Computed values

A surface Zr atom (bonded to 6 O and H; 1.3 Å below the adsorbate-free surface's top heavy atom) beside intact adsorbed trisilylamine on pristine (-111) facet of m-ZrO2 (0.75 nm⁻² coverage) was studied in r2SCAN ΔSCF on r2SCAN+rVV10 geometries (remark: its lab check passed, but had no case like this; at best metastable, as a reacted form is lower; less sure for a transition metal in a compound), where its Zr 3d5/2 core-level shift with respect to the substrate line equals -0.05 eV, its ΔBE_initial(Zr 3d5/2) vs. substrate peak equals 0.03 eV and its final-state (screening) contribution to the Zr 3d5/2 binding energy shift from the substrate line equals -0.08 eV.